Calculated properties

double perovskite Cs₂AgInF₆(110), 9.6 Å film / LDA (remark: doubtful: it includes the strain energy of another functional's geometry) / surface energy: 0.4 J/m^2
TiSnSSe3, Cl substituting for S in a sheet, 1 in 6 / PBEsol (remark: doubtful) / electron work function: 5.8 eV